DFT results

[r2SCAN] FeNiRhV (space group Pmmm): elastic stiffness C44 = 154 GPa, elastic stiffness C55 = 174 GPa, elastic stiffness C66 = 136 GPa
[r2SCAN] AlCa3Mg (space group Cmcm): average volume per atom = 30.9 Å³/atom
[r2SCAN] Pb4SnF10 (space group R-3m): average volume per atom = 17.1 Å³/atom
[r2SCAN+rVV10] Cs2MoSe4 (space group Pnma): b-axis electron effective mass = 0.91 m₀, electron m* (∥ a) = 1.5 m₀, electron m* (∥ c) = 1.7 m₀
[r2SCAN + SOC] BiGaO5Sr2 (space group Cmc21): spin-orbit-induced spin splitting in the valence band = 2 meV, spin splitting ΔCB = 18 meV, spin-splitting strength α in the conduction band = 0.29 eV Å
[r2SCAN+U+rVV10] Br6Rb2V (space group Immm): average volume per atom = 30.7 Å³/atom
[r2SCAN] BePa2Pt4Si3 (space group P-4m2): ρλ figure of merit along the worst transport axis = 54.3 ×10⁻¹⁶ Ω m²
[r2SCAN+rVV10] IrLaSb2 (space group Cmmm): L* value = 74, colour parameter a* = 0.00, b* (CIELAB color) = 2, C*ab = 2
[r2SCAN+rVV10] Mo6SnTe6 (space group C2/m): mean Bader charge on tin atoms = 0.73 e, mean Bader charge on molybdenum atoms = 0.46 e, mean Bader charge on tellurium atoms = -0.58 e
[r2SCAN+U] Fe2LaO7Sr2 (space group I4/mmm): magnitude of the La quadrupole coupling constant = 1.37 MHz, position of the highest-frequency peak in the lanthanum NQR spectrum = 0.293 MHz, Vzz(Fe) = -0.90 ×10²¹ V/m², asymmetry parameter η of the Fe EFG tensor = 0.00
[r2SCAN] Ta2WMn (space group Fm-3m): reflectivity for light of wavelength 450 nm = 58 %, reflectivity for light of wavelength 550 nm = 54 %, reflectivity for light of wavelength 633 nm = 51 %, reflectivity for light of wavelength 650 nm = 52 %
[r2SCAN] Hf2RhSi2 (space group P4/mbm): Vzz(Hf) = -13.2 ×10²¹ V/m², asymmetry parameter η of the Hf EFG tensor = 0.53, magnitude of the Hf quadrupole coupling constant = 1072 MHz, position of the highest-frequency peak in the hafnium NQR spectrum = 223 MHz, Vzz(Rh) = -7.11 ×10²¹ V/m², asymmetry parameter η of the Rh EFG tensor = 0.00
[r2SCAN] Cu2H6MgSr (space group C2/c): enthalpy of formation = -0.26 eV per atom
[r2SCAN] Hf10Si7 (space group P-31m): K0 = 147 GPa
[r2SCAN] Cu2GeS4Sr (space group I-42m): hole effective mass in the ab plane = 0.88 m₀, c-axis hole effective mass = 0.90 m₀
[r2SCAN+rVV10] C14H10O6U (space group C2/m): elastic stiffness C46 = 6.0 GPa